Q: What does r2SCAN+rVV10 give for a short-circuited Ir(111)/Hf0.5Zr0.5O2(111)/Ir(111) capacitor with the film in the ferroelectric Pca2_1 phase (6 cation planes thick, ordered alloy, fcc Ir strained to fit the film, abrupt single-domain model, polarization counted from cubic fluorite, polarized from bottom to top, with one O vacancy just above cation plane 1 from the bottom (by its place in the cubic fluorite), on a site that is fourfold in the bulk, one per 45 Å², neutral cell) (remark: not checked against measurements)?
A: The number of electrons that the defect gives the bottom electrode's own atoms (Bader) is 0.81 and the number of electrons that the defect gives the top electrode's own atoms (Bader) is 0.03.